First-principles data

When Cu1 I1 O6 Sr1 (#149) (uniaxially strained by +1.5% along [1-100], zero transverse strain) is calculated with r2SCAN meta-GGA, the minimum optical phonon frequency ω<sub>min</sub> at the Γ point (imaginary modes negative) is 120.1 cm^-1.

We ran SevenNet-0 (machine-learned potential) on Ni1 Ru2 Sc3 (#123) and found that its C<sub>44</sub> is 24.85 GPa, its isotropic Poisson ratio (VRH) is 0.393, its longitudinal wave velocity of the polycrystalline aggregate is 4.838 km s⁻¹, its polycrystalline transverse sound velocity is 2.033 km s⁻¹ and its Debye characteristic temperature from elastic data is 269.2 K.

We ran DFT (PBEsol) on Fe4 Pd1 V1 (#216) (at the lattice parameters of NbFe<sub>4</sub>Pd) (remark: doubtful; without LO-TO splitting) and found that its ω<sub>max</sub>(Γ) is 370 cm^-1.

When Ca1 Ge1 Pt1 Si2 (#107) is calculated with PET-OMat-S (machine-learned potential), the C<sub>44</sub> is 33.98 GPa, the isotropic Poisson ratio (VRH) is 0.360, the longitudinal wave velocity of the polycrystalline aggregate is 4.492 km s⁻¹, the polycrystalline transverse sound velocity is 2.102 km s⁻¹ and the Debye characteristic temperature from elastic data is 265.0 K.

When ordered In<sub>0.8</sub>Al<sub>0.2</sub>P<sub>0.8</sub>As<sub>0.2</sub> (#44) is calculated with PBEsol+D3(BJ), the theoretical minimum direct energy gap is 0.826 eV.

We ran r2SCAN+D3(BJ) on ordered Mg<sub>0.25</sub>Cd<sub>0.5</sub>Hg<sub>0.25</sub>Te (#156) and found that its V/N is 34 Å^3/atom.

We ran DFT-LDA on As1 Ba1 Ga1 Rh2 (#107) and found that its electronic density of states near the Fermi level (within about 0.2 eV) is 0.313 states/eV per atom.

When Cd3 Ga3 S2 Sb3 Se1 (#8) is calculated with DFT (PBEsol) (remark: doubtful: it relaxed to a cell whose proportions differ from the given one's by over 8%), the V/N is 27 Å^3/atom.

When MgHg3S2Te2 (Pm) (+1.6% biaxial strain in the (001) plane) is calculated with DFT (PBEsol), the minimum optical phonon frequency ω<sub>min</sub> at the Γ point (imaginary modes negative) is 16.76 cm^-1.

We ran DFT (PBEsol) on As1 Ca1 Li1 (#129) and found that its effective mass of electrons is 0.20 m₀.

We ran HSE12s+SOC on LaCo2Ge2 (I4/mmm) and found that its theoretical band-gap energy is 0.0 eV.

We ran r2SCAN+SOC on Ir3Au (Cmmm) (on the lattice of Pt3Au) (remark: doubtful) and found that its average Fermi velocity is 2.976 10⁵ m/s.